Simulation summary

compound & system & theory & remark & thermodynamic transition level ε(+2/0) relative to the 4H-SiC valence band maximum [eV] & depth of the +2/0 charge transition level below the conduction band edge of 4H-SiC [eV] & Et − Ev (+2/0), a-SiO2 [eV] & separation between the amorphous SiO2 conduction-band edge and the +2/0 trap level, EC − Et [eV] & thermodynamic transition level ε(-1/-2) relative to the 4H-SiC valence band maximum [eV] & depth of the -1/-2 charge transition level below the conduction band edge of 4H-SiC [eV] \\
\hline
C interstitial near the nitrided SiO2/4H-SiC interface on the polar faces & 0.6 Å into the amorphous SiO2 from interface 2, the C face, (000-1), of 4H-SiC against nitrided SiO2, bonded to 1 N + 1 O + 1 Si at charge +2, bonded to 1 N + 1 O + 2 Si at charge -2 & HSE06 & one site in one model; one charge is only metastable; includes a wider rearrangement of the stack; this method missed its lab check & -0.16 & 3.30 & 2.11 & 5.36 & 3.58 & -0.45 \\